At the PBE level, Zr2NbCo in I-42m shows a ΔHf of -0.12 eV atom⁻¹.

At the MACE-MPA-0 (machine-learned potential) level, NaLiAl2S4 in C222_1, #20 (remark: without LO-TO splitting) shows a highest phonon wavenumber at q = 0 (without LO–TO splitting) of 467 cm⁻¹.